{"compound": "Si3Ge (P-4m2) doped with 3.8×10²⁰ cm⁻³ phosphorus (3.12% of the Ge sites)", "system": "ordered alloy, periodically repeated neutral dopants, lattice constants fixed at the undoped r2SCAN values, no SOC", "method": "LAK on r²SCAN geometries", "remark": "the same calculation in HSE06 missed its lab check", "cc component of the optical mass tensor for undoped host bands rigidly filled to the same electron density [m_e]": 0.368, "optical effective mass perpendicular to the c axis (undoped host, rigid bands, same electron concentration) [m_e]": 0.487}